First-principles data

r2SCAN ΔSCF on r2SCAN+rVV10 geometries gives a C atom (bonded to H, 2 C and Ru; one of 9 alike) of intact adsorbed RuCp2 on Ir(111) with a quarter monolayer of O adsorbed at fcc hollows in a (2×2) pattern (θ = 0.98 nm⁻²) (remark: not checked against measurements; partly dissociated, with a bond stretched by over 18%; the hole is probably overscreened in this small cell) an EB(C 1s) + Φ(adsorbate-free surface) − EB(C 1s, C bonded to H, 2 C and Ru in RuCp2 gas) of 0.80 eV and a final-state (screening) part of the C 1s shift (relative to C bonded to H, 2 C and Ru in gaseous RuCp2, after adding the adsorbate-free surface's work function) of -1.45 eV. r2SCAN+rVV10 in VASP predicts that epitaxial Rh strained to the in-plane lattice of Ag(111) (remark: this method missed its lab check on wetting) has a per-atom atomization energy of the first adsorbed monolayer, to free atoms and the bare substrate of 4.75 eV and a burial energy per atom of the first monolayer, below the substrate's top layer of -0.39 eV. PBEsol on r2SCAN+rVV10 geometries predicts that an unsupported (011) nanosheet comprising 6 cationic layers of orthorhombic Pca21-ZrO2 (polar along c, added OH⁻/H⁺ ion pairs at 1 per 38 Å² cell, anion on the positive face and cation on the negative) (remark: not checked against measurements; sensitive to the arrangement of H) has a vacuum level step across the film (positive-polarization side minus negative-polarization side) of 0.89 eV. transition-state theory on HSE06-D3(BJ)//r2SCAN+rVV10 predicts that the reaction GeCl2(g) + Cl* → GeCl3* (insertion in a surface bond) at a surface Ge atom next to Si on Cl-covered Si(001)-2×1 (2.36 nm² cell) (remark: not checked against measurements) has a log10 of the number of barrier crossings per second per free site from the gas at 1 Torr and 400 °C of -1.3, a log10 of the number of barrier crossings per second per free site from the gas at 1 Torr and 600 °C of -0.7, a log10 of the number of barrier crossings per second per free site from the gas at 1 Torr and 800 °C of -0.3, a log10 of the number of barrier crossings per second per free site from the gas at 1 Torr and 1000 °C of 0.0, a base-10 logarithm of the forward reaction rate constant (s⁻¹) from the adsorbed complex at 400 °C of 6.5 and a base-10 logarithm of the forward reaction rate constant (s⁻¹) from the adsorbed complex at 600 °C of 7.6. RPBE//r2SCAN+rVV10 gives the reaction O(surface) + 2 HBr(g) → 2 Br(surface) + H2O(g) on initially bare amorphous HfO2, after replacing 2.5 O per nm² by 2 Br each (1.20 nm² cell) (remark: not checked against measurements; a rebuilt layer, which a real surface needn't reach; one patch of a glass that a learned potential made) a mean reaction energy between zero coverage and this coverage of -0.92 eV and an interval-averaged reaction energy (coverage from 0.8/nm² to the current coverage) of -0.50 eV. ωB97M-V//r2SCAN+rVV10 gives H2 adsorbed on a-Ta2O5 slab with 4.7 OH per nm² following the reaction MoCl5 → MoCl4(ads) + Cl(ads) (one O migrates from the surface onto Mo during relaxation of the product) (1.27 nm² surface unit cell) (remark: not checked against measurements; one patch of a glass that a learned potential made; the precursor's own reaction is doubtful; the reference surface relaxed to a lower form; the slab has a lower form) an adsorption energy for molecular (undissociated) adsorption, negative if favourable of -0.12 eV. r2SCAN-D4/SMD//B3LYP-D4 gives Si-Br bond scission by NH3 in the halogen-etched Si model cluster Si(SiH3)3-Br in water (3 extra explicit H2O, [etchant] = 1 M, associative pathway) (remark: this method missed its lab check; the change with temperature is unreliable) a log10 of the reaction rate per bond in 1/s from the Eyring equation at 80 °C with 1 M etchant of 4.4. DFT-r2SCAN predicts that substitutional hydrogen at the oxygen site in a monoclinic HfO2(010) capacitor with two Mo(110) electrodes and 5.6 extra oxygen atoms per nm² (interface 1, m-HfO2 side, 9.8 Å from the electrode's surface plane, site bonded to 3 Hf, 9.4×10¹³ /cm²) (remark: one site in one model; not checked against measurements) has a defect formation energy for electrons exchanged with the electrode Fermi level, with respect to H2 and O2 molecules of 5.31 eV. DFT-HSE06 predicts that substitutional Sn complexed with the Fe interstitial (Sn_Si–Fe_i) in Si (charge +1, spin 3/2, about C2v symmetry, nucleus: Fe with 9 Si at 2.42 to 2.79 Å and 1 Sn at 2.76 Å, part of the defect and with the most spin) has a Voronoi spin population of the atom of 2.773 electrons, a s-orbital spin population in the atom's PAW sphere of 0.017 electrons, a PAW-sphere p spin population of the atom of 0.016 electrons and a d-orbital spin population in the atom's PAW sphere of 2.705 electrons. B2GP-PLYP-D3(BJ)//ωB97X-D3(BJ) gives the TaI + O⁺ + 2e⁻ channel in the electron ionization of gas-phase TaOI (remark: not checked against measurements; a ground state's spin is unsure) a thermochemical reaction threshold ΔE(0 K) of 22.21 eV. TASK on r2SCAN geometries predicts that the four-layer hexagonal inclusion on (111) in BP [F-43m, cubic] (interface pair recurring every 50 Å) (remark: not checked against measurements) has a calculated band gap of the unfaulted crystal of 1.479 eV. transition-state theory on r2SCAN+rVV10 gives the reaction GaH(g) + H* → GaH2* (insertion in a surface bond) at a surface Al atom on H-covered AlN(0001) (H on three top atoms in four, 1.00 nm² cell) (remark: not checked against measurements) a log10 of the surface reaction rate constant in s⁻¹, starting from the adsorbed state, at 1100 °C of 8.7, a log10 of the surface reaction rate constant in s⁻¹, starting from the adsorbed state, at 1350 °C of 9.4 and a log10 of the surface reaction rate constant in s⁻¹, starting from the adsorbed state, at 1600 °C of 9.9. scalar-relativistic ωB97M-V gives an isolated pair of neutral P and Ga atoms (lowest electronic state found, relative to the separate atoms) (remark: not checked against measurements) a V(r = 0.5 Å) of 913.1 eV, a V(r = 0.6 Å) of 517.8 eV, a V(r = 0.7 Å) of 290.5 eV, a V(r = 0.8 Å) of 169.6 eV, a V(r = 0.9 Å) of 104.0 eV and a V(r = 1 Å) of 66.22 eV. scalar-relativistic PBE0 predicts that the isolated neutral Ni–Ga diatomic system (lowest-energy electronic solution found, vs. two non-interacting atoms) (remark: not checked against measurements) has a V(r = 2 Å) of -1.496 eV. rev-vdW-DF2 on r2SCAN+rVV10 geometries gives the reaction Al-O + NH3 → Al-NH2 + H-O of one molecule with one Al-O bond in non-crystalline Al2O3 (reaction at the bond whose TS lies lowest of those examined) (remark: barely checked against measurements; a learned potential made the glass; probably about 0.2 eV too low, to judge by coupled cluster on molecules; the search is unsure in glasses with a metal; the molecule may have easier ways to react) a reaction barrier measured from the molecule's most stable state beside the bond of 0.75 eV. ωB97X-D3(BJ) gives gaseous TaF4(NH2)⁻ (doublet, anion of: amidotetrafluorotantalum) a zero-point vibrational energy (ZPVE) of 0.884 eV, a min. harmonic vib. freq. of 23 cm⁻¹ and a largest harmonic wavenumber of 3623 cm⁻¹. detailed balance with unit sticking on rev-vdW-DF2 gives cyclo-[C(C(CH2)(CH3))CHCHC(CH3)CHCH] on Ru(10-15) (remark: this method missed its lab check on binding energies) a common logarithm of the desorption rate coefficient k_des in s⁻¹ at 200 °C of -22.7, a common logarithm of the desorption rate coefficient k_des in s⁻¹ at 300 °C of -15.3 and a common logarithm of the desorption rate coefficient k_des in s⁻¹ at 400 °C of -10.1. rev-vdW-DF2 on r2SCAN+rVV10 geometries gives the reaction Si-OH + HCl → Si-Cl + H2O of one molecule with one Si-OH bond in amorphous SiO2 with one OH group to six Si (modelled as Si36O75H6) (at one 1.62 Å bond picked as typical, with the attacked Si bonded to 4 O, and the leaving O to 1 H and 1 Si at an angle of 115° to the bond) (remark: the same calculation in r2SCAN+rVV10 missed its lab check on reaction energies; the glass is a bond-switching model) an energy of reaction (referenced to the free gas and pristine glass, with the byproduct desorbed to the gas phase, negative when favorable) of 0.30 eV. rev-vdW-DF2 predicts that Pt(MeCp)Me3 adsorbed on bare C54-TiSi2(001) (coverage 0.64 × 10¹⁴ cm⁻², molecular state) (remark: not checked against measurements; partly dissociated, with a bond stretched by over 18%; the thin slab distorts; the surface is metastable, as it has a lower form; at best metastable, as a reacted form is lower in r2SCAN+rVV10) has an adsorption energy, defined as E(adsorbate/surface) − E(surface) − E(free adsorbate) of -2.94 eV. r2SCAN+rVV10 predicts that one Ga atom on free-standing monolayer 1H-MoS2 with a vacancy of one Mo and all its six S neighbours (where it lands) has a q_Bader(Ga) of -0.16 e, an atomic moment of gallium by Hirshfeld analysis of 0.02 Bohr magnetons, a spin moment of the whole cell (N↑ − N↓) of 1 Bohr magnetons and a r_min(Ga–Mo) of 2.96 angstrom. DFT-r2SCAN predicts that an In atom (bonded to 6 O at 2.07 to 2.31 Å) in amorphous indium gallium zinc oxide with an atomic ratio of In:Ga:Zn = 2:2:1 (non-defective cell, melt-quench realization 5) (remark: such values missed their lab check, which had only other elements; a learned potential made the glass) has a QCC C_Q for In-115 of -200 MHz and an asymmetry parameter η of the electric field gradient tensor of 0.73. r2SCAN on r2SCAN+rVV10 geometries predicts that the reaction Si-O + H2O → Si-OH + H-O of one molecule with one Si-O bond in H-containing amorphous SiOCN (11 at.% H, simulated as Si40O40N18C10H14) (arithmetic mean across 3 typical bonds) (remark: barely checked against measurements; the glass is a bond-switching model; probably about 0.2 eV too low, to judge by coupled cluster on molecules; at some sites the attacked bond doesn't fully break) has a reaction barrier measured from the free molecule and the empty glass of 1.67 eV and a reaction barrier measured from the molecule's most stable state beside the bond of 2.13 eV. DFT-HSE06 gives In_Sn in free-standing monolayer 1T-SnS2 (remark: one charge is never the lowest in HSE06 (negative U); such values missed their lab check) a transition level ε(1+/0) measured from the VBM of 1.27 eV, a transition level ε(1+/0) measured down from the CBM of 1.26 eV, a position of the +1/0 defect transition level relative to E_vac of -6.18 eV, a transition level ε(0/1-) measured from the VBM of 0.62 eV, a transition level ε(0/1-) measured down from the CBM of 1.90 eV and a position of the 0/-1 defect transition level relative to E_vac of -6.82 eV. harmonic transition-state theory on RPBE//rev-vdW-DF2 predicts that the reaction CH2NH* → CHNH* + H* on Si/Ti-terminated Ti5Si3(0001) (remark: its magnetic state may differ from rev-vdW-DF2's; the program warned about an electronic state) has a decadic logarithm of the forward rate coefficient in s⁻¹ at 200 °C of 8.6, a decadic logarithm of the forward rate coefficient in s⁻¹ at 300 °C of 9.4, a decadic logarithm of the forward rate coefficient in s⁻¹ at 400 °C of 10.0 and a common logarithm of the rate constant of the back reaction in s⁻¹ per site, at 300 °C and unit coverages of -3.5.